DFT results

## an O vacancy with added N near the interface of amorphous Al2O3 on amorphous InGaZnO4, 6.6 Å into the amorphous InGaZnO4 from interface 2
r2SCAN results
remark: one site in one model; a metastable level in HSE06; the glass itself may hold the carrier; includes a wider rearrangement of the stack; its depth differs with its charge; the same calculation in HSE06 missed its lab check
transition level above valence band of amorphous InGaZnO4 (+1/0): 0.74 eV

## near-interface O vacancy with 2 N substituted for 2 O beside it, for amorphous SiO2 on amorphous InGaZnO4, depth in a-InGaZnO4 = 3.3 Å, relative to interface 1
TASK results
remark: one site in one model; includes a wider rearrangement of the stack; an unsure charge correction; the same calculation in HSE06 missed its lab check
transition level above valence band of amorphous InGaZnO4 (+6/+5): 1.16 eV
transition level above valence band of amorphous InGaZnO4 (+5/0): 1.04 eV